First-principles data

CrN3NbV (space group P-62c) by LAK (remark: doubtful: it includes the strain energy of another functional's geometry) => relative energy vs. P-6 ordering -9.841 meV atom⁻¹